compound  symmetry  method  compression modulus [GPa]
Cr4NiGa3  P-4m2  r2SCAN meta-GGA  105